Simulation summary

- Zr3Ga7 (space group C2/m), (100)-oriented surface, t_film = 15.0 Å: WC (remark: doubtful: it includes the strain energy of another functional's geometry) surface energy γ 1.5 J/m^2